Simulation summary

r2SCAN+rVV10 predicts that TlSnBrF₂ in P2₁/m has a mean Bader effective charge Q_B of Tl of 0.74 e, a mean Bader effective charge Q_B of Sn of 1.53 e, a mean Bader effective charge Q_B of Br of -0.67 e and a mean Bader effective charge Q_B of F of -0.80 e. r2SCAN+rVV10 gives Na3Er2SbTe6 in C2/m a mean Bader effective charge Q_B of Na of 0.85 e, a mean Bader effective charge Q_B of Er of 1.80 e, a mean Bader effective charge Q_B of Sb of 0.77 e and a mean Bader effective charge Q_B of Te of -1.15 e.